Calculated properties

* NbMo₂O₈ [P-3m1, trigonal]: PBEsol+DMFT largest lasting moment of a d shell in the paramagnet 0.161 μB, largest instantaneous moment of a d shell 1.397 μB, mass enhancement of the quasiparticles 1.062
* anti-CdI2-type dititanium oxide, -1% uniaxial strain along [1-100]: PBEsol+DMFT largest lasting moment of a d shell in the paramagnet 0.029 μB, largest instantaneous moment of a d shell 1.575 μB, mass enhancement of the quasiparticles 1.221
* FeCoPt [P6₃/mmc, hexagonal], at 4.5 GPa: PBEsol+DMFT largest lasting moment of a d shell in the paramagnet 2.476 μB, largest instantaneous moment of a d shell 2.728 μB
* MnNiSeS [Pmm2, orthorhombic], -1% uniaxial strain along [010]: PBEsol+DMFT largest lasting moment of a d shell in the paramagnet 1.331 μB, largest instantaneous moment of a d shell 2.456 μB, mass enhancement of the quasiparticles 2.083